Calculated properties

Calculations on cubic perovskite PbSnO3 [Pm-3m] with DFT (PBE) yield a B_0 of 133 GPa.

When Ge (Fd-3m) is measured, the bulk modulus is 77 GPa (298 K). Calculations on hexagonal-diamond Ge [P63/mmc] with PET-MAD-S 1.6 (machine-learned potential) yield a B_0 of 60 GPa.

Calculations on spinel Rh2MgO4 [Fd-3m, #227] with CHGNet 0.3.0 (machine-learned potential) yield a B_0 of 136 GPa.

Calculations on ordered InP0.6As0.4 [I-4m2, #119] with PET-OMAD-S+D3(BJ) (machine-learned potential) yield a B_0 of 65 GPa.

Calculations on Ga4P2AsSb [Pmm2, #25] with GFN1-xTB (tight binding) yield a B_0 of 63 GPa.

With MACE-MPA-0+D3(BJ) (machine-learned potential), we obtain for ordered Sn0.5Si0.5O2 [Cc, #9] a B_0 of 7 GPa.

Calculations on ordered Si0.5Sn0.5 [P63mc, #186] with DFT-LDA yield a B_0 of 66 GPa.

With PET-OMat-S (machine-learned potential), we obtain for CdPb3SeTe3 [P4/mmm] a B_0 of 40 GPa.

As measured, HfN (Fm-3m) has a bulk modulus of 260 GPa. With DFT (PBE), we obtain for rock-salt HfN [Fm-3m] a B_0 of 272 GPa.

With PET-OMat-S (machine-learned potential), we obtain for SbNi2AlO6 [R3] a B_0 of 187 GPa.

In the lab, HgTe (4-coordinated) shows a bulk modulus of 42.3 GPa. Calculations on cinnabar-type HgTe with PET-MAD-S 1.6 (machine-learned potential) yield a B_0 of 15 GPa.

With PET-OMAD-S (machine-learned potential), we obtain for Al4C2TeSe [R3m] a B_0 of 72 GPa.

With MACE-MPA-0 (machine-learned potential), we obtain for CdCuO2 (cadmium copper oxide) [P4/mmm, #123] a B_0 of 144 GPa.

Calculations on Pt2Cu3 intermetallic [R-3m, #166] with PET-OMat-S (machine-learned potential) yield a B_0 of 181 GPa.

When AgGaTe2 (I-42d) is measured, the bulk modulus is 35.7 GPa (chalcopyrite). Calculations on AgGaTe2 [I-42d] with r2SCAN meta-GGA yield a B_0 of 46 GPa.

Calculations on PdNi7 [C2/m] with PET-OMat-S (machine-learned potential) yield a B_0 of 199 GPa.

Calculations on Al2In4As3Sb3 [C2, #5] with MACE-MPA-0 (machine-learned potential) yield a B_0 of 48 GPa.

With DFT (PBEsol), we obtain for ZrPtGe (zirconium platinum germanide) [F-43m, #216] a B_0 of 160 GPa.

Calculations on olivine LiFeAsO4 [Pnma] with PET-OMat-S (machine-learned potential) (remark: not the ground state) yield a B_0 of 78 GPa.

Calculations on CaGe2 (calcium germanide) [P63mc, #186] with DFT (PBEsol) yield a B_0 of 55 GPa.

With SevenNet-l3i5 (machine-learned potential), we obtain for Pt9Al2Ge (platinum aluminum germanide) [P-3m1, #164] a B_0 of 214 GPa.

With DFT-LDA, we obtain for HfSe2 (hafnium selenide) [Pa-3, #205] a B_0 of 106 GPa.

With PBE+D3(BJ), we obtain for CdSnPBi [R3m] a B_0 of 40 GPa.

Calculations on La2YScO6 (lanthanum yttrium scandium oxide) [Pm, #6] with DFT (PBE) yield a B_0 of 58 GPa.